| Compound | Symmetry | Case | Functional | Remark | Result |
|---|---|---|---|---|---|
| cubic AuAl2 | Fm-3m | Mn-on-Al substitution, Δμi ≤ 0 and vacancy E_f ≥ 0 as the only bounds on the rich limits, no limits from other compounds | PBEsol on r2SCAN geometries | not checked against measurements | solution energy of Mn under Au-rich conditions, relative to bulk Mn 0.71 eV; solution energy of Mn under Al-rich conditions, relative to bulk Mn 1.39 eV |
| RuTi | Pm-3m | Mg on Ti's site | RPBE on r2SCAN geometries | not checked against measurements; may not be converged with the cell's size | dissolution energy of Mg with elemental bulk Mg and Ti as reference states 0.93 eV |